First-principles data

DFT-PBEsol run on hexagonal RbAuTe [P63/mmc, #194], potassium incorporated on the rubidium sublattice, 1 of 8 replaced finished: calculated electronic gap between occupied and empty levels = 0.000 eV
LDA+U run on CdNiF4 [Cmmm], (010) surface, 10.4 Å film finished: net spin moment = 0.33 μ_B/atom
MACE-MPA-0 (machine-learned potential) run on Ti5In [P-62m] finished: ΔEf = -0.05 eV atom⁻¹
N12-SX run on SrCaSn, (110) film, about 11 Å thick, with Mg for the outermost Ca finished: ionization potential (IP) = 3.33 eV
hybrid DFT (HSE06) run on monoclinic VPt3(001) surface [P21/m, #11], slab thickness = 8.9 Å (remark: doubtful) finished: work function = 5.19 eV
RS-DDH run on monoclinic BaLa2SnO6 [P21/c, #14], titanium incorporated on the tin sublattice, 1 of 4 replaced finished: calculated maximum bandgap in the neighbourhood of the Fermi energy = 5.611 eV, calculated electronic gap between occupied and empty levels = 5.611 eV
DFT-PBEsol run on orthorhombic V3GaN [Cmcm, #63], neutral nitrogen vacancy, 30-atom supercell, referenced to the pure elements finished: E_form = 3.77 eV
HSE06+D3(BJ) run on monoclinic NiV2Se6 [C2/m, #12], two-dimensional structure, 1 ML finished: electronic density of states near the Fermi level (within about 0.2 eV) = 0.180 states/eV per atom
MS0 run on B19 TiPt [Pmma, #51] (remark: doubtful: it includes the strain energy of another functional's geometry) finished: ΔEf = -1.08 eV atom⁻¹
DFT-PBEsol run on orthorhombic InGaSSe(100) surface [Pmn21, #31], slab thickness = 3.9 Å finished: E_vac − E_CBM = 4.50 eV
rev-vdW-DF2 run on ZrTeSe4 [P2/m], sheet, 1 layer finished: ΔEf = -0.59 eV atom⁻¹
mBEEF run on TiAgCuAl9 [P4mm], neutral Al vacancy (next to 2 Ag, 8 Al and 2 Cu), 24-atom cell, from the pure elements (remark: doubtful: it includes the strain energy of another functional's geometry) finished: E_form = 0.44 eV